First-principles data

Task: estimate the HSE06-D3(BJ)//r2SCAN+rVV10 result for the etch step (*Ge)2(*GeBr)GeBr + H2O(g) + H2O(g) → (*Ge)2(*GeBr)Ge(OH) + HBr(g) + H2O(g) (H2O replacing Br, with a second H2O as the proton's relay) on Ge(100)(2×1) with two Br atoms per dimer (one on each Ge) (supercell cross-section 1.28 nm²) (remark: its k-points omit Γ, so the gap may be too wide; the saddle may be that of another motion).
Answer: calculated thin-slab band gap including surface states at the transition state 1.60 eV